Simulation summary

With HLE16, we obtain for a P substitutional on O (P_{O}) in NaBi3O4Br2 (Amm2) (substituted fraction x = 1/12) a calculated largest Eg near the Fermi energy of 1.707 eV and a calculated HOMO-LUMO gap of 0.000 eV.